Calculated properties

Crystal, Space group, Theory, Remark, Highest-frequency Γ mode without LO–TO splitting [1/cm]
Sc4NiCu3, P4/mmm, GGA-PBEsol, without LO-TO splitting, 254
AuSrP, P-6m2, PET-OMat-S (machine-learned potential), without LO-TO splitting, 201
Zn2AuY3, P-3m1, PET-OMat-S (machine-learned potential), without LO-TO splitting, 153
Pd3Ca2, P4/mbm, GGA-PBEsol, without LO-TO splitting, 261